DFT results

orthorhombic BeSe$_{2}$ (Pnnm)
functional: SCAN+rVV10
volume: 18 Å^3/atom